Simulation summary

We ran r2SCAN+SOC on the La(Sc) defect in monoclinic ScRh4 (C2/m) (1 in every 6 substituted) and found that its average DOS within approximately ±0.4 eV of the Fermi level is 1.035 states/eV per atom.
We ran HSE06 on the Sr(Ba) defect in tetragonal BaCaZn (P4/mmm) (doped with 12.5% strontium) and found that its average DOS within approximately ±0.4 eV of the Fermi level is 0.749 states/eV per atom.
We ran r2SCAN on monoclinic CoNi3B4 (Cm) and found that its average DOS within approximately ±0.4 eV of the Fermi level is 0.365 states/eV per atom and its excess enthalpy over a mechanical mixture of Cmcm NiB and Cmcm CoB is -1.583 meV per atom.
We ran r2SCAN+D3(BJ) on the neutral v(Se) defect (site 3 of 3) in monoclinic PtNb2Se6 (C2/m) (supercell of 27 atoms) and found that its average DOS within approximately ±0.4 eV of the Fermi level is 0.302 states/eV per atom.
When the Cd(Zn) defect in tetragonal ZnV2O4 (I41/amd) (1 in every 4 substituted) is calculated with SOGGA (remark: not the ground state), the average DOS within approximately ±0.4 eV of the Fermi level is 0.625 states/eV per atom, the spin polarisation near the Fermi level is 81.32 %, the net spin magnetization integrated over the cell is 15.81 Bohr magnetons and the maximum site-projected spin moment is 1.824 Bohr magnetons.
When tetragonal Sc2CoGa (P4/mmm) is calculated with r2SCAN+rVV10, the average DOS within approximately ±0.4 eV of the Fermi level is 0.441 states/eV per atom, the spin polarisation near the Fermi level is 20.81 % and the maximum site-projected spin moment is 1.472 Bohr magnetons.
When the W(Mo) defect (site 1 of 2) in hexagonal Mo2Ir3Co3 (P-6m2) (1 in every 6 substituted) is calculated with r2SCAN, the average DOS within approximately ±0.4 eV of the Fermi level is 0.592 states/eV per atom, the spin polarisation near the Fermi level is -10.19 %, the net spin magnetization integrated over the cell is 10.9 Bohr magnetons and the maximum site-projected spin moment is 1.474 Bohr magnetons.
We ran r2SCAN on the Ba(Ca) defect in orthorhombic CaTi2O4 (Cmcm) (doped with 16.7% barium) and found that its average DOS within approximately ±0.4 eV of the Fermi level is 0.405 states/eV per atom.